DFT results

| formula | system | theory | remark | reaction energy (from the separated reactants to the separated products) [eV] | reaction energy (from the separated reactants to the adsorbed products, before desorption) [eV] | desorption energy of the gaseous product [eV] |
|---|---|---|---|---|---|---|
| AlN(10-10), with one NH2 on each top Al and one H on each top N | reaction N-H* + ZrCl4 → N-ZrCl3* + HCl (first ligand exchange), 0.93 nm² cell | RPBE//r2SCAN+rVV10 | not checked against measurements; other bonds change too | 0.55 | -0.26 | 0.82 |